MoS2, sheet, biaxial strain ε∥ = +0.8% | GLLB-SC | calculated bandgap energy: 2.33 eV
Cd2SnGeO6 in R3, at 4 GPa | r2SCAN | calculated minimum direct band gap: 1.438 eV